{"formula": "180° polarization domain wall on (112̄0) in wurtzite-structure AlP", "case": "armchair-type inversion domain boundary, (0001) biaxial strain +3%", "xc": "r2SCAN+rVV10", "remark": "this method missed its lab check", "expansion normal to the domain wall [pm]": 7}
{"formula": "clean Cu(111)", "case": "reaction Hf(NMe2)4 → C8H23HfN4* + H* (by C-H scission; Hf(NMe2)4 = tetrakis(dimethylamido)hafnium) at a full inhibitor layer of CF3COOH (bound by CF3COOH → C2O2F3* + ½ H2; 6.1 per nm²), less one molecule per cell,, surface cell area 1.48 nm², p = 10 Pa", "xc": "transition-state theory on rev-vdW-DF2//r2SCAN+rVV10", "remark": "not checked against measurements; with estimated vibrations", "Arrhenius activation energy Ea with the adsorbed state as initial state, T = 250 °C [eV]": 0.52, "log10(k/s⁻¹) from the adsorbed state at 250 °C": 8.1, "log10 of the rate constant of the reverse reaction in s⁻¹ at 250 °C": 3.2, "log10 of the reactive sticking coefficient at 250 °C": -7.6}
{"formula": "low-density a-InGaZnO₄ (ρ = 4.75 g/cm³)", "case": "Ga atom (bonded to 4 O at 1.81 to 1.86 Å), quenched sample no. 5, free of defects", "xc": "HSE06 on r2SCAN geometries", "remark": "such values missed their lab check; a learned potential made the glass", "⁷¹Ga quadrupolar coupling constant C_Q [MHz]": 15.2}
{"formula": "amorphous In-Zn-O with In:Zn = 1:5", "case": "O atom (bonded to 1 In and 3 Zn; 3.04 Å from the defect) at an O vacancy holding one H (charge -1; as H on metal; the missing O was bonded to 4 Zn; nearest metals Zn at 1.8 Å, Zn at 1.9 Å, Zn at 2.4 Å, Zn at 2.6 Å and Zn at 3.2 Å)", "xc": "LAK on r2SCAN geometries", "remark": "such values missed their lab check; a learned potential made the glass; it may ionize in a larger cell; metals trap two of the electrons, and in HSE06 such forms are almost never as stable as charge +1", "¹⁷O QCC (C_Q) [MHz]": 1.31}
{"formula": "otherwise H-covered Si(001)-2×1 with rebonded SB steps", "case": "reaction SiH4(g) → SiH3* + H* (dissociative adsorption) at two neighbouring rebonded atoms at a step's foot (bare Ge and bare Ge), 4.73 nm² cell", "xc": "HSE06-D3(BJ)//r2SCAN+rVV10", "remark": "not checked against measurements", "adsorption energy before reaction (negative if bound) [eV]": -0.41, "energy of reaction, from isolated reactants to product [eV]": -2.12}
{"formula": "SiI₄ in the solid state", "case": "molecular crystal, space group Pa-3, 8 formula units per primitive cell", "xc": "PBE0-D4//rev-vdW-DF2", "remark": "the same calculation in rev-vdW-DF2 missed its lab check on differences between like compounds", "electronic energy change on sublimation (no vibrational terms) [kJ/mol]": 97.5, "ΔH_subl at T = 298 K [kJ/mol]": 92.7, "D4 dispersion contribution to the static sublimation energy [kJ/mol]": 105.2}
{"formula": "Si(100)-(2×1) with H-Si-Si-H surface dimers (one H per dimer atom)", "case": "reaction Si-H* + Ru(EtCp)2 → Si-Ru(EtCp)* + EtCpH (Ru(EtCp)2 = bis(ethylcyclopentadienyl)ruthenium) at a full inhibitor layer of butylphosphonic acid (bound by BuPO3H2 + H* → PC4H10O3* + H2; 5.1 per nm²), less one molecule per cell,, surface cell area 1.18 nm², p = 10 Pa", "xc": "transition-state theory on optB88-vdW//r2SCAN+rVV10", "remark": "not checked against measurements; a structure isn't fully relaxed; a surface atom is drawn up, over an unknown barrier; from a constrained structure, not a true saddle; its electronic state is in doubt; other bonds change too; the final products' energy is unknown; with estimated vibrations", "lg(r_net / s⁻¹) per site, competing pathways excluded, T = 150 °C": -68.8, "lg(r_net / s⁻¹) per site, competing pathways excluded, T = 250 °C": -56.3, "lg(r_net / s⁻¹) per site, competing pathways excluded, T = 350 °C": -47.8}
{"formula": "α-cristobalite SiO₂(101) surface with 4.9 single silanol groups per nm²", "case": "Hf atom (bonded to 4 O, and to O of the surface) of intact adsorbed Hf(OEt)4, adsorbed at an areal density of 0.61/nm²", "xc": "r2SCAN ΔSCF on r2SCAN+rVV10 geometries", "remark": "its lab check passed, but had no case like this; its calibration, in a metal, may not carry over; at best metastable, as a reacted form is lower; less sure for a transition metal in a compound", "hafnium 4f7/2 ionisation energy referred to the adsorbate-free surface's vacuum level after calibration against a single measured line [eV]": 21.52}